## CsInBiH (P3m1), biaxially strained by +1% in the (0001) plane
DFT-HSE06 results
median of the optical transition energies: 3.239 eV
E_strained − E_unstrained: 1.024 meV atom⁻¹
average in-plane normal stress (+ tensile, − compressive): 0.548 GPa

## TaNbSn2Se6Te2 (P3m1)
r²SCAN+rVV10 results
electronic density of states near the Fermi level (within about 0.4 eV): 0.356 states/eV per atom

## V3Co7 (C2/m), biaxially strained by -0.5% in the (100) plane
SCAN+rVV10 results
electronic density of states near the Fermi level (within about 0.2 eV): 0.821 states/eV per atom

## YAuPb (P63/mmc), fixed YCuPb cell
DFT (LDA) results
electronic density of states near the Fermi level (within about 0.2 eV): 0.489 states/eV per atom

## Mo2Si (P-31m), -0.75% biaxial strain in the (0001) plane
DFT-r2SCAN results
lattice strain perpendicular to the (0001) planes: 0.973 %

## CdSc2Zr (P4/mmm)
DFT-HSE06 results
remark: doubtful
average band velocity magnitude at EF: 3.889 10⁵ m/s

## In2Al4N3P3 (P3m1), fixed In2Al4N3As3 cell
DFT-HSE06 results
calculated bandgap energy: 0.0 eV

## Pd4Cd3 (R-3)
DFT-r2SCAN results
electronic density of states near the Fermi level (within about 0.4 eV): 0.346 states/eV per atom

## SnGeSeTe (R3m), +1% uniaxial strain along [0001]
rVV10 results
average volume per atom: 29 Å3/atom

## Fe3Al (Fm-3m), biaxially strained by +1% in the (111) plane
PBEsol+SOC results
net magnetization: 1.5 μB per atom
measured: unstrained Fe3Al (Fm-3m): saturation moment per atom = 1.3 μB

## Pb2Zn6Se4Te3S (Fmm2)
DFT-HSE06 results
ρ: 5.655 g/cm^3
mean NN distance: 2.549 angstrom
unit-cell edge length a: 8.386 angstrom
b-axis length: 8.478 angstrom
c-axis lattice parameter: 25.40 angstrom
average of the 4 shortest interatomic distances from the Zn site: 2.553 angstrom

## Zr4CrN5 (R-3m)
MACE-MPA-0 (machine-learned potential) results
lowest optical-branch frequency at the BZ center (negative for an imaginary mode): 87.27 cm⁻¹

## PbCu3O4 (Pc)
SevenNet-0 (machine-learned potential) results
remark: doubtful: it relaxed to a cell whose proportions differ from the given one's by over 8%
formation enthalpy: -0.6 eV atom⁻¹

## Cu2HgAl2S5 (Cc)
MACE-MPA-0 (machine-learned potential) results
formation enthalpy: -0.6 eV atom⁻¹

## VMoP2 (P-3m1)
DFT-PBEsol results
electronic density of states near the Fermi level (within about 0.4 eV): 0.508 states/eV per atom
largest normal-mode wavenumber at the simulation cell's Brillouin-zone center: 453.4 cm⁻¹
energy difference ΔE with respect to the P63/mmc ordered configuration: 32.88 meV atom⁻¹

## CuSn2 (Fm-3m)
vdW-DF-C09 results
calculated bandgap energy: 0.0 eV

## Fe2Rh8Zn2SnPb3 (I4/mmm)
DFT-PBEsol results
average volume per atom: 15 Å3/atom

## ordered Cd0.25Hg0.75S (P-43m), fixed MgHg3S4 cell
DFT-r2SCAN results
remark: doubtful: the gap is so narrow that the bands may be inverted
hole eff. mass (directional harmonic avg.): 0.093 m0

## NbRu2Zn (Fm-3m)
HSEsol results
average volume per atom: 14 Å3/atom

## NaBiAg2Cl6 (R3), at 6 GPa
r²SCAN+rVV10 results
remark: doubtful
hole eff. mass (directional harmonic avg.): 3.829 m0

## In2ScAl5N8 (Cm)
PET-OMAD-S (machine-learned potential) results
bulk modulus B0: 169 GPa

## Cu2NbVO6 (R3), -1.5% uniaxial strain along [0001]
rev-vdW-DF2 results
remark: doubtful
effective mass of electrons: 2.08 m0

## Nb7C2N5 (Immm), ordering with Immm symmetry, 48% of pairs unlike
DFT-PBEsol results
average volume per atom: 11 Å3/atom

## In3TlAl2Sb6 (Pmm2)
DFT-HSE06 results
calculated bandgap energy: 0.4 eV

## MgMn4Se2Te3 (I-4m2), ISPIN = 1
DFT-PBEsol results
average volume per atom: 22 Å3/atom

## Mg3NbO4 (Cmmm)
revTPSS results
remark: doubtful: it includes the strain energy of another functional's geometry
formation enthalpy: -2.3 eV atom⁻¹

## YAlO2S (P4mm), biaxially strained by -3.6% in the (001) plane
DFT-HSE06 results
lattice strain perpendicular to the (001) planes: 2.514 %

## COS (R3m), P = 2 GPa
r²SCAN+D3(BJ)-ATM results
average volume per atom: 18 Å3/atom

## Zr6Mo (R-3)
EAM (force field) results
average volume per atom: 22 Å3/atom

## YAgSe2 (C2/m), biaxially strained by +3% in the (100) plane, cell otherwise fixed
DFT-HSE06 results
calculated bandgap energy: 2.7 eV

## SnS2, 2D sheet, in-plane strain: +2%, biaxial
SCAN results
electron affinity (EA): 5.3 eV

## nitronium nitrate (N2O5) (P63/mmc)
HSE06+D3 results
calculated minimum direct band gap: 3.067 eV